Calculated properties

monoclinic PtCoGeSi in P2_1/m; AM05 (remark: doubtful: it includes the strain energy of another functional's geometry); formation energy -0.60 eV/atom
tetragonal SiGe in I-4m2; r2SCAN+SOC (remark: doubtful: it includes the strain energy of another functional's geometry); formation energy 0.45 eV/atom
tetragonal WMoGe2Si2 in P4mm; LDA (remark: doubtful: it includes the strain energy of another functional's geometry); formation energy -0.29 eV/atom
monoclinic Mg2GeSiO6 in Cc; GGA-PBEsol; formation energy -2.58 eV/atom
rhombohedral LuCuPF in R3m; PET-MAD-S 1.6 (machine-learned potential); formation energy -1.89 eV/atom
orthorhombic Zn2CrGe2 in Imm2; GGA-PBEsol; formation energy 0.23 eV/atom
monoclinic Ni4GeSi3 in Pm; GGA-PBEsol (remark: doubtful: it includes the strain energy of another functional's geometry); formation energy -0.51 eV/atom
trigonal Al3AsSb2 in P3m1; LDA (remark: doubtful: it includes the strain energy of another functional's geometry); formation energy -0.24 eV/atom